formula	symmetry	theory	strongest IR peak position [cm^-1]	infrared intensity IIR of the strongest IR-active phonon [km/mol]	total infrared absorption intensity [km/mol]	maximum polar-mode LO frequency ωLO [cm^-1]
KLaSiS₄	P2₁	r2SCAN+rVV10 and r2SCAN	564	509	2291	594
W₂MoS₆	P3m1	r2SCAN+rVV10 and r2SCAN	385	38.5	58.4	473
Na₂HPO₄	P2₁/c	r2SCAN meta-GGA	2665	2358	6678	2772
Ba2InO3Cl	P4/nmm	r2SCAN meta-GGA	248	1125	3805	615
Ba₂Ag₂Se₃	C2/m	r2SCAN+rVV10 and r2SCAN	127	250	1095	182
La₂TiVO₆	P2₁/c	r2SCAN+U and HSE06	366	1545	11841	662
BaMn₂O₄(O₂)₂	Fddd	r2SCAN and HSE06	435	4615	7141	1150
LaCoIrO6	P312	r2SCAN+U and HSE06	492	2748	8685	708
BaSrSn	Pnma	r2SCAN meta-GGA	87	147	611	130
Ba2Sm2Fe4O11	Cmmm	r2SCAN+U and HSE06	302	2572	18676	762
HfVF₆	Fm3̄m	r2SCAN+U and HSE06	515	2162	2583	637
Pb₃Zr₂TiO₉	Cm	r2SCAN meta-GGA	215	2651	21773	777
Mg₂ZnTeO₆	R3	r2SCAN meta-GGA	513	1411	6141	749
Bi3B5O12	Pnma	r2SCAN+rVV10 and r2SCAN	1337	2753	20865	1445
Rb2UF6	Cmcm	r2SCAN+U and HSE06	362	530	2027	501
Zn₃CoFe₈O₁₆	P4̄m2	r2SCAN+U and HSE06	319	8194	22233	643
K₅AuP₂	P6₃/mmc	r2SCAN+rVV10 and r2SCAN	287	751	1541	324
Hg2CdS3	Cc	r2SCAN+rVV10 and r2SCAN	190	716	2264	296
Ca₃NF₃	Pm3̄m	r2SCAN meta-GGA	255	2125	4015	548
Mg2SiO4	Cmc21	r2SCAN meta-GGA	364	1546	5365	931
AgC2O2	P21/c	r2SCAN+rVV10 and r2SCAN	1481	1895	4309	1622
InBS2	R-3m	r2SCAN meta-GGA	741	389	1697	752
BaAs₂O₆	C2/c	r2SCAN meta-GGA	547	706	4932	957
SrMo(BO₃)₂	R3̄	r2SCAN+U and HSE06	1200	7380	11234	1381